Computed values

## (100) tetragonal Cu₂CeSi₂ surface (#139), film 8.1 angstroms in thickness
MS-PBEl results
remark: doubtful: it includes the strain energy of another functional's geometry
γ_surf: 1.69 J/m²

## monoclinic Ni₃CoTi₄Si₄ (#6)
PET-OMat-S (machine-learned potential) results
polycrystalline shear modulus in the Voigt-Reuss-Hill approximation: 88.80 GPa
VRH-averaged elastic modulus E: 226.4 GPa
highest Γ-point phonon frequency of the simulation cell: 421.6 cm^-1
formation energy referenced to the Pnma phases of TiCoSi and TiNiSi: 2.662 meV atom⁻¹
Poisson's ratio from the Hill-averaged bulk and shear moduli: 0.275
isotropic aggregate VP: 7.103 km s⁻¹